{"formula": "SiOCH, modeled as methylated amorphous SiO2 with 2.8 Si-CH3 and 1.4 OH per nm²", "case": "reaction [C4H10O3Si]H* + Ru(EtCp)2 → [C4H10O3Si]Ru(EtCp)* + EtCpH (Ru(EtCp)2 = bis(ethylcyclopentadienyl)ruthenium) at a full inhibitor layer of butyltrihydroxysilane (bound by Si(nBu)(OH)3 → SiC4H11O3* + H*; 2.8 per nm²), A = 1.45 nm², P = 10 Pa", "xc": "transition-state theory on r2SCAN+rVV10", "remark": "not checked against measurements; one patch of a glass that a learned potential made; the slab may have a lower form; with estimated vibrations", "base-10 logarithm of the per-site net rate in s⁻¹ at 150 °C, assuming no competing reactions": -20.9, "base-10 logarithm of the per-site net rate in s⁻¹ at 250 °C, assuming no competing reactions": -16.5, "base-10 logarithm of the per-site net rate in s⁻¹ at 350 °C, assuming no competing reactions": -13.8}